First-principles data

1. SnF4 in C2/c: r²SCAN+D3(BJ) mean electron mass 0.44 electron masses
2. YTaN2O in P4mm, at 10 GPa: PBEsol mean electron mass 0.20 electron masses
3. monoclinic GaBiTa2O8 in #8: TASK (remark: doubtful) mean electron mass 3.67 electron masses
4. monoclinic C14H8N2 in #4, 3 GPa: r²SCAN+D3(BJ) (remark: doubtful: this method may have relaxed the cell to another structure than the given one) mean electron mass 2.03 electron masses
5. CaPAsO6 in P312, on the lattice of CaSbAsO6: r²SCAN mean electron mass 0.47 electron masses
6. monoclinic C2H6N4Se2 in #14, 4.5 GPa: BEEF-vdW mean electron mass 1.90 electron masses
7. monoclinic Sr2Ca4SeTe5 in #12, uniaxial strain ∥ [010]: +2%: HSE06 (remark: doubtful) mean electron mass 0.35 electron masses
8. tetragonal KAu2P in #122, ε_biax = +1.5% in the (001) plane: HSE06 (remark: doubtful) mean electron mass 0.22 electron masses
9. rhombohedral aluminum trihydride in #167, 15 GPa: LDA mean electron mass 0.33 electron masses
10. 1T-Lu2CCl2 in #164: rev-vdW-DF2 mean electron mass 0.40 electron masses
11. trigonal CdPb3Zn4Se8 in #156, using the CdHg3Zn4Se8 cell parameters: PBEsol mean electron mass 0.48 electron masses
12. triclinic C4H6O2S2 in #2: HSE06+D3 (remark: doubtful) mean electron mass 3.78 electron masses
13. rhombohedral H6VO3F3 in #160, 6 GPa: PBEsol (remark: doubtful: the gap is so narrow that the bands may be inverted) mean electron mass 6.37 electron masses
14. triclinic Mg4SeSTe2 in #1: PBEsol mean electron mass 0.21 electron masses
15. rhombohedral lanthanum orthochromite, +3% biaxial strain in (10-10), no Poisson relaxation: PBEsol (remark: doubtful) mean electron mass 0.87 electron masses
16. Pb2MgZnS4 in Pmm2: PBEsol mean electron mass 0.30 electron masses
17. monoclinic Li2Ge2Se3 in #12: PBEsol mean electron mass 0.35 electron masses
18. monoclinic elemental selenium in #15, 4 GPa: TASK mean electron mass 0.31 electron masses
19. rhombohedral Mg2LaTaO6 in #148, uniaxial strain ∥ [11-20]: +2%: N12 (remark: doubtful) mean electron mass 2.95 electron masses
20. tetragonal strontium thioaluminate in #97: LDA (remark: doubtful) mean electron mass 0.28 electron masses
21. triclinic Ba2Cu2Cd2Te5 in #1: HSE06 (remark: doubtful) mean electron mass 0.37 electron masses
22. rhombohedral Sn2AlTaO6 in #148: mBJ mean electron mass 1.43 electron masses
23. HT-CuCN in R3m, on the lattice of AgCN: r²SCAN+rVV10 mean electron mass 0.70 electron masses
24. K2GeBr6 in I4/m: PBEsol+D3 mean electron mass 0.47 electron masses